- copper metavanadate (CuV2O6) (C2/c): r2SCAN shifted to the HSE06 gap onset of direct absorption at 10 per μm 4.46 eV
- Sr7Ir4O15 (P2_1): r2SCAN shifted to the HSE06 gap onset of direct absorption at 10 per μm 1.98 eV
- C3H7O8Yb (P-1): r2SCAN+rVV10 shifted to the HSE06 gap onset of direct absorption at 10 per μm 9.47 eV
- Li2SrHgF8 (P-1): r2SCAN shifted to the HSE06 gap onset of direct absorption at 10 per μm 1.95 eV, direct absorption at 589 nm 27 per μm